Calculated properties

formula & system & theory & remark & result \\
\hline
HfSTe & isolated sheet, two layers, parallel, Te over S & MS2 & - & calculated band gap 0.00 eV \\
Sb2SeTe2 & isolated sheet, two layers, parallel, Te over Se & HSE06@PBE & doubtful & ionization potential 5.39 eV \\